Relaxed structures from a DFT study of vanadium (V, which isn't a vacancy) on Y's site in YAl3N4 (Cm)

They can include metastable forms and reference structures, such as a clean host or a free molecule. Learned potentials proposed many of the starting structures, and made any amorphous part.

A periodic cell (Al27N36VY8, charge +2), relaxed in r2SCAN with forces of up to 0.22 eV/Å left:
72
Lattice="0 -9.8123 0 9.1326 0 5.0285 -8.6343 -4.9061 5.0669" pbc="T T T"
N 0.113 -8.454 1.153
N 0.111 -1.355 1.155
N 0.148 -4.905 1.293
Al 1.89 -8.227 2.052
Al 1.846 -4.904 2.07
Al 1.888 -1.58 2.053
Al -1.383 -8.226 2.415
Al -1.345 -4.908 2.396
Al -1.379 -1.589 2.415
N -1.201 -9.813 3.409
N -1.188 -6.578 3.355
N 4.711 -4.908 3.412
N -1.187 -3.238 3.357
N 4.776 -8.194 3.472
N 4.775 -1.624 3.471
N 1.289 -8.182 3.875
N 1.288 -4.903 3.931
N 1.288 -1.625 3.875
N -4.638 -9.809 3.965
N -4.658 -6.511 3.999
N -4.657 -3.295 3.998
N 7.465 -9.806 4.109
Al 0.406 -9.809 4.441
Al 0.417 -6.543 4.416
Al 0.416 -3.263 4.417
Al -5.522 -11.445 4.485
Al -5.522 -8.175 4.486
Al 6.359 -8.13 4.516
Al 6.327 -4.903 4.451
Al 6.357 -1.678 4.517
Al -5.534 -4.903 4.58
Y -2.696 -9.814 5.041
Y 3.211 -8.153 5.039
Y -2.672 -6.519 5.037
Y 3.212 -4.906 5.041
Y -2.674 -3.296 5.037
Y 3.21 -1.66 5.038
Y -8.613 -11.492 5.063
Y -8.612 -8.129 5.064
N -2.571 -11.47 6.378
N 3.331 -9.813 6.36
N -2.571 -8.158 6.378
N 3.308 -6.516 6.44
N 3.308 -3.297 6.441
N -5.857 -11.474 6.517
N 0.097 -9.811 6.476
N 6.004 -8.168 6.499
N -5.858 -8.145 6.517
N 0.122 -6.545 6.503
N -2.492 -4.907 6.459
N 6.003 -4.904 6.49
N 0.122 -3.264 6.504
N 6.005 -1.64 6.498
N -5.75 -4.904 6.567
Al -0.863 -11.441 7.127
Al 5.028 -9.811 7.122
Al -0.863 -8.18 7.127
Al 5.035 -6.516 7.149
Al -0.77 -4.903 7.126
Al 5.036 -3.292 7.148
Al 1.827 -13.049 7.526
Al -4.033 -11.467 7.514
Al 1.855 -9.815 7.483
Al -4.034 -8.162 7.513
Al 1.827 -6.579 7.527
Al -3.998 -4.909 7.541
N 1.984 -11.431 8.493
N 1.983 -8.2 8.493
N 1.798 -4.908 8.733
N -1.396 -11.433 9.008
N -1.396 -8.185 9.008
V 0.473 -4.902 10.073

A periodic cell (Al27N36VY8, atomic moments summing to 1.8 μB), relaxed in r2SCAN with forces of up to 0.18 eV/Å left:
72
Lattice="0 -9.8123 0 9.1326 0 5.0285 -8.6343 -4.9061 5.0669" pbc="T T T"
N 0.134 -8.355 1.242
N 0.131 -1.458 1.243
N 0.149 -4.906 1.3
Al 1.833 -1.575 2.048
Al 1.835 -8.238 2.05
Al 1.844 -4.905 2.071
Al -1.328 -8.228 2.411
Al -1.328 -4.905 2.417
Al -1.329 -1.582 2.413
N -1.19 -6.565 3.384
N 4.718 -4.907 3.418
N -1.191 -3.245 3.385
N -1.226 -9.811 3.461
N 4.756 -8.19 3.454
N 4.753 -1.622 3.452
N 1.293 -8.185 3.922
N 1.286 -4.904 3.941
N 1.291 -1.625 3.921
N -4.649 -9.811 3.967
N -4.644 -6.522 3.985
N -4.645 -3.285 3.984
Al 0.411 -6.55 4.442
Al 0.409 -3.26 4.442
Al -5.532 -11.453 4.48
Al 0.395 -9.811 4.464
Al -5.529 -8.169 4.48
Al 6.37 -8.182 4.481
Al -5.56 -4.904 4.535
Al 6.341 -4.905 4.451
Al 6.368 -1.627 4.48
Y 3.221 -8.161 5.039
Y -2.68 -6.531 5.037
Y 3.215 -4.906 5.035
Y -2.682 -3.284 5.036
Y 3.219 -1.65 5.038
Y -8.616 -11.505 5.073
Y -2.722 -9.812 5.06
Y -8.616 -8.12 5.072
N -2.569 -11.467 6.389
N 3.34 -9.812 6.371
N -2.568 -8.159 6.389
N 3.332 -6.521 6.411
N -2.518 -4.907 6.418
N 3.33 -3.29 6.411
N -5.842 -11.467 6.521
N 0.098 -9.811 6.501
N -5.842 -8.157 6.521
N 6.013 -8.177 6.503
N 0.113 -6.544 6.497
N 6.017 -4.904 6.495
N 0.112 -3.266 6.497
N 6.013 -1.632 6.501
N -5.757 -4.907 6.552
Al -0.86 -11.448 7.136
Al 5.044 -9.81 7.125
Al -0.86 -8.174 7.136
Al 5.05 -6.53 7.136
Al 5.049 -3.278 7.135
Al -0.809 -4.905 7.162
Al -4.04 -11.467 7.514
Al 1.863 -9.811 7.496
Al -4.04 -8.158 7.513
Al 1.847 -6.537 7.52
Al -4.015 -4.906 7.516
Al 1.845 -3.273 7.52
N 1.99 -11.442 8.478
N 1.992 -8.18 8.478
N 1.868 -4.905 8.605
N -1.408 -11.444 9.009
N -1.409 -8.177 9.009
N -1.279 -4.904 9.073
V 0.477 -4.907 10.051

A periodic cell (Al27N36VY8, charge -2, atomic moments summing to 3 μB), relaxed in r2SCAN with forces of up to 0.14 eV/Å left:
72
Lattice="0 -9.8123 0 9.1326 0 5.0285 -8.6343 -4.9061 5.0669" pbc="T T T"
N 0.144 -4.904 1.249
N 0.15 -8.348 1.273
N 0.15 -1.464 1.273
Al 1.823 -8.243 2.037
Al 1.822 -4.905 2.035
Al 1.823 -1.568 2.037
Al -1.296 -8.228 2.395
Al -1.307 -4.904 2.384
Al -1.296 -1.583 2.394
N 4.721 -8.171 3.439
N -1.183 -6.552 3.373
N 4.69 -4.908 3.431
N -1.182 -3.256 3.376
N 4.722 -1.646 3.438
N -1.217 -9.812 3.467
N 1.297 -8.187 3.932
N 1.297 -4.905 3.921
N 1.297 -1.623 3.933
N -4.616 -9.81 3.956
N 7.163 -9.81 3.968
N -4.586 -6.542 3.994
N -4.586 -3.263 3.993
Al 0.412 -6.546 4.427
Al 0.414 -3.263 4.43
Al -5.502 -11.448 4.478
Al 0.403 -9.811 4.464
Al -5.501 -8.174 4.478
Al 6.354 -8.186 4.464
Al -5.506 -4.904 4.526
Al 6.329 -4.905 4.451
Al 6.354 -1.625 4.465
Y 3.22 -8.163 5.041
Y -2.634 -6.541 5.042
Y -2.635 -3.279 5.044
Y 3.221 -1.644 5.04
Y -2.71 -9.813 5.056
Y 3.205 -4.903 5.071
N -2.572 -11.455 6.4
N 3.368 -9.81 6.365
N -2.573 -8.175 6.4
N 3.341 -6.54 6.419
N -2.529 -4.91 6.408
N 3.342 -3.267 6.419
N -5.827 -11.459 6.505
N 0.109 -9.812 6.511
N -5.829 -8.164 6.505
N 6.024 -8.172 6.507
N 0.094 -6.549 6.461
N -5.74 -4.905 6.549
N 6.012 -4.904 6.493
N 0.095 -3.262 6.465
N 6.023 -1.635 6.506
Al -0.861 -11.455 7.145
Al 5.072 -9.809 7.113
Al -0.861 -8.17 7.143
Al 5.06 -6.541 7.141
Al 5.06 -3.267 7.141
Al -0.821 -4.906 7.222
Al -4.059 -11.457 7.511
Al 1.896 -9.811 7.502
Al -4.06 -8.17 7.51
Al -4.01 -4.908 7.525
Al 1.826 -6.521 7.573
Al 1.828 -3.288 7.572
N 2.046 -11.422 8.466
N 2.046 -8.202 8.466
N 2.073 -4.904 8.508
N -1.443 -11.432 9.003
N -1.444 -8.19 9.002
V 0.483 -4.907 9.847
Y 0.518 -8.049 10.049
Y 0.519 -11.572 10.051

A periodic cell (Al27N36VY8, charge -1, atomic moments summing to 2.4 μB), relaxed in r2SCAN with forces of up to 0.14 eV/Å left:
72
Lattice="0 -9.8123 0 9.1326 0 5.0285 -8.6343 -4.9061 5.0669" pbc="T T T"
N 0.123 -1.442 1.23
N 0.155 -8.317 1.337
N 0.145 -4.922 1.28
Al 1.806 -1.559 2.036
Al 1.846 -8.224 2.071
Al 1.83 -4.914 2.06
Al -1.32 -8.218 2.433
Al -1.318 -4.91 2.406
Al -1.315 -1.576 2.397
N 4.757 -8.19 3.443
N -1.196 -6.55 3.41
N 4.705 -4.903 3.429
N -1.193 -3.249 3.375
N -1.23 -9.813 3.475
N 4.733 -1.632 3.453
N 1.286 -4.904 3.938
N 1.287 -1.621 3.923
N -4.638 -9.807 3.965
N 1.307 -8.18 3.959
N -4.627 -6.538 3.981
N -4.637 -3.284 3.991
Al 0.403 -3.259 4.435
Al -5.524 -11.45 4.483
Al 0.396 -9.808 4.47
Al -5.529 -8.172 4.478
Al 6.393 -8.201 4.458
Al 0.411 -6.547 4.455
Al -5.556 -4.917 4.525
Al 6.338 -4.904 4.454
Al 6.36 -1.631 4.477
Y 3.245 -8.164 5.037
Y -2.682 -6.538 5.048
Y -2.673 -3.282 5.031
Y 3.207 -1.657 5.048
Y -2.722 -9.813 5.067
Y -8.612 -8.108 5.076
Y 3.205 -4.901 5.051
N -2.57 -11.466 6.387
N 3.35 -9.811 6.369
N -2.573 -8.167 6.405
N 3.349 -6.533 6.401
N -2.532 -4.908 6.404
N 3.313 -3.285 6.426
N -5.821 -11.461 6.527
N 0.099 -9.812 6.504
N -5.848 -8.159 6.513
N 6.024 -8.181 6.505
N 0.108 -6.548 6.5
N 6.013 -4.902 6.498
N 0.094 -3.268 6.476
N 6.007 -1.636 6.505
N -5.756 -4.902 6.552
Al -0.861 -11.453 7.137
Al 5.054 -9.814 7.122
Al -0.861 -8.178 7.146
Al 5.062 -6.537 7.133
Al 5.037 -3.275 7.139
Al -0.824 -4.902 7.177
Al -4.035 -11.463 7.518
Al 1.873 -9.81 7.497
Al -4.058 -8.161 7.516
Al 1.858 -6.546 7.511
Al -4.017 -4.91 7.515
Al 1.809 -3.293 7.569
N 2.02 -11.424 8.47
N 1.999 -8.185 8.472
N 1.932 -4.948 8.549
N -1.435 -11.431 8.996
N -1.413 -8.182 9.015
N -1.348 -4.935 9.034
V 0.487 -14.583 9.992
Y 0.511 -11.572 10.062

A periodic cell (Al27N36VY8, charge +1, atomic moments summing to 0.9 μB), relaxed in r2SCAN with forces of up to 0.15 eV/Å left:
72
Lattice="0 -9.8123 0 9.1326 0 5.0285 -8.6343 -4.9061 5.0669" pbc="T T T"
N 0.121 -8.425 1.207
N 0.121 -1.391 1.209
N 0.147 -4.906 1.297
Al 1.861 -8.23 2.051
Al 1.845 -4.906 2.071
Al 1.86 -1.583 2.052
Al -1.363 -8.229 2.414
Al -1.34 -4.911 2.408
Al -1.36 -1.593 2.415
N -1.211 -9.816 3.434
N -1.191 -6.574 3.371
N 4.715 -4.911 3.417
N -1.19 -3.248 3.373
N 4.768 -8.197 3.464
N 4.767 -1.626 3.463
N 1.29 -8.185 3.898
N 1.286 -4.907 3.936
N 1.288 -1.628 3.899
N -4.642 -9.813 3.967
N -4.656 -6.518 3.992
N -4.657 -3.293 3.991
Al 0.411 -6.548 4.432
Al 0.411 -3.265 4.435
Al -5.527 -11.449 4.487
Al 0.402 -9.812 4.455
Al -5.525 -8.176 4.487
Al 6.372 -8.165 4.496
Al 6.333 -4.906 4.454
Al 6.372 -1.647 4.496
Al -5.557 -4.906 4.554
Y 3.217 -8.16 5.039
Y -2.678 -6.526 5.036
Y 3.213 -4.909 5.041
Y -2.681 -3.293 5.037
Y 3.217 -1.656 5.039
Y -8.614 -11.507 5.073
Y -2.706 -9.817 5.05
Y -8.614 -8.121 5.07
N -2.569 -11.472 6.386
N 3.333 -9.815 6.369
N -2.57 -8.162 6.385
N 3.315 -6.522 6.431
N -2.507 -4.91 6.443
N 3.315 -3.295 6.431
N -5.851 -11.473 6.522
N 0.097 -9.814 6.49
N -5.85 -8.153 6.522
N 6.006 -8.175 6.5
N 0.115 -6.548 6.503
N 6.008 -4.907 6.494
N 0.116 -3.268 6.505
N 6.007 -1.639 6.499
N -5.761 -4.906 6.557
Al -0.86 -11.449 7.134
Al 5.036 -9.814 7.123
Al -0.86 -8.18 7.132
Al 5.04 -6.528 7.143
Al 5.04 -3.286 7.142
Al -0.793 -4.906 7.154
Al -4.035 -11.47 7.518
Al 1.857 -9.818 7.492
Al -4.036 -8.164 7.517
Al 1.832 -6.559 7.531
Al -4.01 -4.912 7.53
Al 1.833 -3.262 7.532
N 1.985 -11.439 8.491
N 1.986 -8.196 8.491
N 1.819 -4.912 8.664
N -1.401 -11.439 9.011
N -1.4 -8.185 9.011
N -1.216 -4.905 9.128
V 0.486 -4.907 10.077

A periodic cell (Al54N72VY17, charge +2), relaxed in r2SCAN:
144
Lattice="-6.4205 -3.2708 -10.0826 -5.9223 -11.4476 0.0128 -11.8446 6.5415 0.0256" pbc="T T T"
Y -12.32 -11.504 -10.057
Y -18.267 -9.803 -10.052
Y -18.234 0.053 -10.051
N -12.212 -13.371 -8.907
N -18.138 1.92 -8.9
N -12.185 -9.849 -8.74
N -18.103 -8.164 -8.705
N -12.193 -6.554 -8.724
N -18.13 -4.897 -8.704
N -12.206 -3.279 -8.732
N -18.112 -1.6 -8.73
N -12.204 -0.004 -8.728
N -15.446 -9.812 -8.603
N -9.526 -8.187 -8.62
N -15.443 -6.536 -8.604
N -21.408 -4.935 -8.593
N -9.522 -4.907 -8.623
N -15.453 -3.266 -8.61
N -9.525 -1.639 -8.626
N -15.488 0.029 -8.615
N -21.305 -8.176 -8.547
Al -10.487 -9.817 -7.982
Al -16.398 -8.168 -7.968
Al -22.275 -6.596 -7.98
Al -10.495 -6.56 -7.98
Al -16.412 -4.904 -7.974
Al -10.515 -3.276 -7.983
Al -16.408 -1.634 -7.975
Al -10.5 0.012 -7.985
Al -16.357 1.691 -8.002
Al -7.789 -4.852 -7.67
Al -7.792 -1.694 -7.672
Al -13.678 -9.818 -7.64
Al -19.549 -8.172 -7.56
Al -13.68 -6.547 -7.616
Al -19.599 -4.903 -7.586
Al -13.687 -3.278 -7.618
Al -19.603 -1.628 -7.63
Al -13.678 -0.001 -7.606
N -13.511 -11.506 -6.723
N -7.592 -6.487 -6.736
N -7.623 -3.271 -6.667
N -13.552 -8.197 -6.623
N -19.48 -6.53 -6.574
N -13.556 -4.915 -6.62
N -19.486 -3.248 -6.606
N -13.568 -1.639 -6.627
N -13.543 1.629 -6.615
N -5.127 -1.647 -6.205
N -16.983 1.652 -6.191
N -11.036 -9.822 -6.114
N -16.968 -8.173 -6.091
N -11.034 -6.549 -6.108
N -16.974 -4.898 -6.097
N -11.055 -3.276 -6.119
N -16.963 -1.628 -6.107
N -11.04 -0.007 -6.113
Al -11.925 -11.457 -5.649
Al -11.93 -8.183 -5.595
Al -17.851 -6.535 -5.577
Al -11.94 -4.916 -5.595
Al -17.854 -3.261 -5.6
Al -6.013 -3.267 -5.64
Al -11.945 -1.639 -5.602
Al -17.846 0.012 -5.635
Al -11.929 1.628 -5.586
Y -9.079 -6.542 -5.065
Y -9.087 0.005 -5.076
Y -9.116 -9.836 -4.99
Y -15.041 -8.145 -4.992
Y -15.052 -4.909 -5
Y -9.128 -3.269 -5.037
Y -15.042 -1.668 -4.986
Y -3.219 -1.61 -5.013
Y -15.063 1.634 -5.031
N -8.968 -8.168 -3.69
N -8.984 -4.914 -3.701
N -8.981 -1.62 -3.709
N -14.908 -0.001 -3.68
N -8.976 1.63 -3.704
N -14.885 3.274 -3.682
N -8.898 -11.454 -3.587
N -14.947 -6.509 -3.596
N -6.309 -6.527 -3.606
N -14.956 -3.31 -3.593
N -6.288 -3.26 -3.596
N -12.26 -1.654 -3.559
N -6.277 -0.004 -3.59
N -12.229 1.627 -3.556
N -12.237 -8.174 -3.54
N -18.125 -6.541 -3.507
N -12.252 -4.911 -3.548
N -18.136 -3.266 -3.518
Al -7.276 -4.897 -2.957
Al -7.276 -1.631 -2.962
Al -7.273 1.636 -2.953
Al -7.267 -8.155 -2.943
Al -13.212 -6.528 -2.903
Al -19.023 -4.908 -2.906
Al -13.218 -3.291 -2.905
Al -13.2 -0.007 -2.934
Al -13.185 3.253 -2.929
Al -10.448 -8.17 -2.569
Al -10.466 -4.913 -2.581
Al -4.515 -3.261 -2.583
Al -10.467 -1.641 -2.59
Al -16.391 0.023 -2.573
Al -4.517 0.001 -2.569
Al -10.46 1.607 -2.587
Al -16.423 -6.587 -2.512
Al -16.433 -3.227 -2.515
N -10.265 -9.825 -1.567
N -10.34 -6.544 -1.58
N -4.408 -4.891 -1.605
N -10.344 -3.273 -1.599
N -16.285 -1.599 -1.557
N -4.344 -1.617 -1.573
N -10.333 -0.014 -1.599
N -10.351 3.231 -1.573
N -16.464 -4.905 -1.304
N -7.807 -8.156 -1.065
N -7.833 -4.901 -1.088
N -7.825 -1.636 -1.094
N -13.758 -0.01 -1.06
N -7.829 1.636 -1.082
N -13.729 3.255 -1.05
N -13.809 -6.518 -1.032
N -13.81 -3.294 -1.031
N -1.653 0.002 -0.91
Al -8.725 -6.525 -0.558
Al -8.726 -3.268 -0.572
Al -8.72 -0.006 -0.572
Al -8.727 3.258 -0.558
Al -8.691 -9.764 -0.508
Al -2.768 -1.682 -0.515
Al -14.654 -1.626 -0.541
Al -14.642 1.624 -0.545
Al -14.662 -4.904 -0.44
Y -5.91 -4.92 0.007
Y -11.84 -3.26 0.022
Y -5.904 -1.649 0.004
Y -11.82 0.01 0.02
V -0.017 0 -0.012
Y -5.897 1.631 0.001

A periodic cell (Al54N72VY17, atomic moments summing to 1.8 μB), relaxed in r2SCAN with forces of up to 0.16 eV/Å left:
144
Lattice="-6.4205 -3.2708 -10.0826 -5.9223 -11.4476 0.0128 -11.8446 6.5415 0.0256" pbc="T T T"
Y -12.323 -11.536 -10.059
Y -12.327 -8.212 -10.065
Y -18.271 -6.537 -10.056
Y -18.25 -3.239 -10.055
Y -18.244 0.09 -10.052
Y -18.273 -9.801 -10.047
N -12.198 -13.278 -8.805
N -18.126 1.832 -8.798
N -12.183 -9.867 -8.734
N -18.093 -8.165 -8.704
N -12.19 -6.564 -8.725
N -18.119 -4.889 -8.716
N -12.201 -3.278 -8.726
N -18.112 -1.579 -8.727
N -12.195 -0.002 -8.722
N -15.438 -9.817 -8.595
N -21.309 -8.176 -8.556
N -9.525 -8.184 -8.616
N -15.439 -6.535 -8.596
N -21.384 -4.932 -8.588
N -9.526 -4.902 -8.616
N -15.45 -3.258 -8.601
N -9.524 -1.645 -8.617
N -15.464 0.028 -8.604
Al -10.481 -9.831 -7.985
Al -16.392 -8.175 -7.966
Al -22.336 -6.601 -7.984
Al -10.484 -6.548 -7.986
Al -16.412 -4.897 -7.974
Al -10.496 -3.274 -7.982
Al -16.411 -1.612 -7.974
Al -10.485 -0.004 -7.985
Al -16.421 1.698 -8.003
Al -7.746 -4.85 -7.661
Al -7.744 -1.693 -7.661
Al -13.666 -9.837 -7.625
Al -19.566 -8.173 -7.584
Al -13.673 -6.553 -7.615
Al -19.6 -4.903 -7.602
Al -13.682 -3.273 -7.614
Al -19.596 -1.613 -7.619
Al -13.682 0.004 -7.614
N -13.525 -11.492 -6.67
N -7.612 -6.5 -6.688
N -13.546 -8.199 -6.626
N -19.461 -6.532 -6.603
N -13.552 -4.916 -6.627
N -19.475 -3.252 -6.625
N -7.646 -3.271 -6.61
N -13.563 -1.634 -6.624
N -13.532 1.633 -6.62
N -5.12 -1.647 -6.153
N -11.037 -9.822 -6.111
N -16.957 -8.175 -6.093
N -11.043 -6.546 -6.111
N -16.973 -4.897 -6.104
N -11.064 -3.274 -6.115
N -16.971 -1.623 -6.105
N -11.04 -0.007 -6.111
N -16.978 1.652 -6.136
Al -11.925 -11.463 -5.623
Al -11.928 -8.186 -5.598
Al -17.851 -6.537 -5.578
Al -11.942 -4.913 -5.597
Al -17.86 -3.26 -5.593
Al -6.021 -3.267 -5.612
Al -11.945 -1.635 -5.599
Al -17.856 0.019 -5.613
Al -11.925 1.633 -5.59
Y -9.104 -9.827 -5.011
Y -15.034 -8.159 -4.993
Y -20.961 -6.532 -4.996
Y -9.098 -6.53 -5.047
Y -15.051 -4.908 -5.008
Y -9.146 -3.268 -5.016
Y -15.052 -1.651 -4.995
Y -9.098 -0.008 -5.05
Y -15.051 1.635 -5.031
N -8.973 -8.165 -3.688
N -8.985 -4.911 -3.676
N -8.98 -1.625 -3.677
N -14.905 0.002 -3.674
N -8.973 1.628 -3.688
N -14.89 3.266 -3.676
N -8.935 -11.453 -3.644
N -14.93 -6.52 -3.629
N -6.312 -6.529 -3.586
N -14.935 -3.295 -3.63
N -6.3 -3.264 -3.563
N -12.247 -1.646 -3.553
N -6.295 -0.002 -3.576
N -12.228 1.627 -3.555
N -12.235 -8.174 -3.546
N -18.142 -6.545 -3.54
N -12.242 -4.909 -3.549
N -18.149 -3.264 -3.546
Al -7.267 -8.167 -2.941
Al -13.212 -6.533 -2.911
Al -19.066 -4.907 -2.882
Al -7.275 -4.9 -2.941
Al -13.218 -3.283 -2.913
Al -7.271 -1.633 -2.941
Al -13.201 -0.003 -2.929
Al -7.269 1.635 -2.942
Al -13.186 3.265 -2.927
Al -10.448 -8.178 -2.566
Al -10.467 -4.914 -2.565
Al -4.519 -3.264 -2.58
Al -10.468 -1.634 -2.57
Al -16.389 0.007 -2.563
Al -4.522 0 -2.584
Al -10.461 1.628 -2.575
Al -16.414 -6.539 -2.52
Al -16.419 -3.275 -2.521
N -10.293 -9.823 -1.581
N -10.345 -6.548 -1.573
N -4.412 -4.899 -1.6
N -10.343 -3.272 -1.584
N -16.272 -1.619 -1.572
N -4.371 -1.622 -1.59
N -10.333 -0.004 -1.585
N -10.341 3.254 -1.585
N -16.4 -4.907 -1.442
N -7.826 -8.171 -1.071
N -7.838 -4.907 -1.07
N -7.827 -1.635 -1.07
N -13.761 -0.004 -1.059
N -7.828 1.64 -1.071
N -13.748 3.268 -1.057
N -13.789 -6.522 -1.044
N -13.792 -3.286 -1.046
N -1.764 0.002 -1.019
Al -8.724 -6.546 -0.552
Al -8.725 -3.271 -0.556
Al -2.755 -1.62 -0.552
Al -8.718 0.001 -0.558
Al -8.729 3.272 -0.557
Al -8.677 -9.825 -0.541
Al -14.701 -4.903 -0.488
Al -14.656 -1.634 -0.544
Al -14.641 1.639 -0.546
V -5.935 -11.446 -0.01
Y -5.889 -1.649 0.011
Y -5.888 1.632 0.008

A periodic cell (Al54N72VY17, charge -1, atomic moments summing to 2.4 μB), relaxed in r2SCAN:
144
Lattice="-6.4205 -3.2708 -10.0826 -5.9223 -11.4476 0.0128 -11.8446 6.5415 0.0256" pbc="T T T"
Y -12.325 -8.24 -10.065
Y -18.272 -6.527 -10.055
Y -18.265 -9.807 -10.044
N -18.134 1.861 -8.807
N -12.18 -13.236 -8.713
N -12.189 -9.901 -8.747
N -18.09 -8.163 -8.707
N -12.193 -6.576 -8.731
N -18.11 -4.877 -8.724
N -12.204 -3.281 -8.725
N -18.114 -1.552 -8.741
N -12.197 -0.007 -8.717
N -15.441 -9.82 -8.597
N -21.303 -8.169 -8.559
N -9.531 -8.188 -8.622
N -15.438 -6.536 -8.597
N -21.361 -4.926 -8.586
N -9.535 -4.906 -8.618
N -15.453 -3.253 -8.603
N -9.523 -1.645 -8.614
N -15.464 0.037 -8.607
Al -10.493 -9.846 -7.997
Al -16.39 -8.178 -7.968
Al -22.331 -6.587 -7.964
Al -10.485 -6.549 -7.992
Al -16.408 -4.894 -7.974
Al -10.493 -3.276 -7.988
Al -16.418 -1.596 -7.982
Al -10.482 -0.01 -7.986
Al -16.451 1.722 -8.015
Al -7.732 -4.833 -7.678
Al -13.658 -9.85 -7.63
Al -19.569 -8.169 -7.591
Al -13.672 -6.554 -7.618
Al -19.593 -4.897 -7.611
Al -13.686 -3.27 -7.614
Al -7.739 -1.686 -7.642
Al -19.596 -1.605 -7.629
Al -13.689 0.009 -7.614
N -7.618 -6.497 -6.693
N -13.535 -11.482 -6.64
N -13.541 -8.201 -6.637
N -19.448 -6.527 -6.612
N -13.562 -4.915 -6.626
N -7.654 -3.27 -6.592
N -19.466 -3.246 -6.641
N -13.574 -1.632 -6.619
N -13.526 1.639 -6.622
N -11.037 -9.823 -6.115
N -16.954 -8.177 -6.095
N -11.049 -6.544 -6.116
N -16.967 -4.894 -6.106
N -11.072 -3.273 -6.119
N -16.974 -1.616 -6.115
N -5.109 -1.641 -6.115
N -11.044 -0.011 -6.111
N -16.985 1.658 -6.132
Al -11.925 -11.461 -5.609
Al -11.927 -8.188 -5.605
Al -17.845 -6.536 -5.579
Al -11.949 -4.913 -5.601
Al -17.86 -3.256 -5.596
Al -6.024 -3.261 -5.606
Al -11.954 -1.636 -5.6
Al -17.862 0.024 -5.62
Al -11.924 1.632 -5.592
Y -9.101 -6.528 -5.058
Y -9.1 -9.817 -5.029
Y -15.027 -8.174 -5.006
Y -20.942 -6.538 -4.995
Y -15.055 -4.903 -4.993
Y -9.155 -3.269 -5.012
Y -15.068 -1.656 -4.986
Y -9.106 -0.009 -5.038
Y -15.055 1.639 -5.045
N -8.951 -11.447 -3.667
N -8.982 -8.161 -3.705
N -8.988 -4.913 -3.675
N -8.981 -1.631 -3.669
N -14.902 0.013 -3.683
N -8.973 1.626 -3.684
N -14.894 3.259 -3.676
N -12.234 -8.18 -3.555
N -18.148 -6.549 -3.55
N -14.914 -6.539 -3.645
N -6.314 -6.526 -3.591
N -12.246 -4.908 -3.554
N -18.17 -3.262 -3.572
N -14.949 -3.289 -3.62
N -6.307 -3.266 -3.559
N -12.248 -1.646 -3.552
N -6.304 -0.003 -3.569
N -12.223 1.627 -3.558
Al -7.276 -8.169 -2.952
Al -13.204 -6.542 -2.914
Al -19.083 -4.9 -2.878
Al -7.277 -4.901 -2.941
Al -13.231 -3.282 -2.911
Al -7.271 -1.636 -2.937
Al -13.201 0.002 -2.932
Al -7.269 1.631 -2.942
Al -13.19 3.263 -2.929
Al -10.446 -8.179 -2.572
Al -10.472 -4.912 -2.567
Al -4.527 -3.266 -2.582
Al -10.47 -1.637 -2.566
Al -16.385 0.013 -2.565
Al -4.524 -0.001 -2.59
Al -10.459 1.627 -2.573
Al -16.403 -6.55 -2.535
Al -16.454 -3.295 -2.483
N -10.301 -9.821 -1.591
N -10.352 -6.544 -1.579
N -4.413 -4.896 -1.601
N -10.344 -3.274 -1.58
N -16.251 -1.598 -1.584
N -4.388 -1.627 -1.599
N -10.332 -0.007 -1.585
N -10.334 3.247 -1.59
N -16.344 -4.951 -1.501
N -7.853 -8.159 -1.093
N -7.839 -4.905 -1.07
N -7.828 -1.636 -1.065
N -13.754 0.001 -1.064
N -1.831 -0.024 -1.062
N -7.822 1.635 -1.069
N -13.752 3.264 -1.061
N -13.771 -6.537 -1.049
N -13.788 -3.286 -1.044
Al -8.661 -9.84 -0.567
Al -8.725 -6.547 -0.56
Al -8.723 -3.272 -0.555
Al -2.762 -1.62 -0.563
Al -8.717 0.001 -0.556
Al -14.641 1.641 -0.55
Al -8.727 3.269 -0.558
Al -14.703 -4.916 -0.505
Al -14.656 -1.63 -0.547
V -5.93 -11.303 -0.078
Y -5.914 -8.338 -0.019
Y -5.888 -1.659 0.012
Y -11.828 0.054 0.025
Y -5.88 1.63 0.007
Y -11.823 3.41 0.023
